{"formula": "gaseous AlH3(PMe3)", "case": "name: trihydrido(trimethylphosphine)aluminium", "xc": "B2GP-PLYP-D3(BJ)//ωB97X-D3(BJ)", "remark": "not checked against measurements; the ion is at best metastable; a dipole-bound anion wouldn't show in this basis", "adiabatic electron affinity (optimised anion fragmented but still loosely held together) [eV]": -0.62}
{"formula": "gaseous Zr(MeCp)2Me(OMe)", "case": "name: methoxo(methyl)bis(methylcyclopentadienyl)zirconium", "xc": "ωB97M-V//ωB97X-D3(BJ)", "remark": "not checked against measurements; the ion is at best metastable", "adiabatic electron affinity EA_ad [eV]": -0.04, "anion vertical electron detachment energy (VEDE) [eV]": 0.32}